DFT results

r2SCAN+rVV10 run on trigonal K2UBr6 [P-31m] finished: minimum U–Br interatomic distance = 2.79 angstrom, minimum K–Br interatomic distance = 3.26 angstrom
r2SCAN+rVV10 run on trigonal PtTeSe [P3m1] finished: CIELAB lightness = 81, CIELAB a* = -1, colour coordinate b* = -3, CIE 1976 a,b chroma = 3